Crystal & Space group & System & Theory & Result \\
\hline
tetragonal CuO$_{2}$Sn & P4mm, No. 99 & - & DFT-LDA & electronic density of states near the Fermi level (within about 0.2 eV) 0.391 states/eV per atom; mean magnitude of the group velocity on the Fermi surface 3.623 10⁵ m/s \\
orthorhombic N$_{3}$TiZr$_{2}$(001) & Immm, No. 71 & film thickness 18.9 Å & GGA-PBEsol & electronic density of states near the Fermi level (within about 0.2 eV) 0.470 states/eV per atom \\
hexagonal N$_{6}$Nb$_{5}$Ta(10$\bar{1}$0) & P$\bar{6}$2m, No. 189 & film thickness 13.3 Å & RPBE & electronic density of states near the Fermi level (within about 0.2 eV) 0.397 states/eV per atom \\
rhombohedral MgZr(11$\bar{2}$0) & R$\bar{3}$m, No. 166 & film thickness 10.6 Å & r2SCAN+rVV10 & electronic density of states near the Fermi level (within about 0.2 eV) 0.890 states/eV per atom \\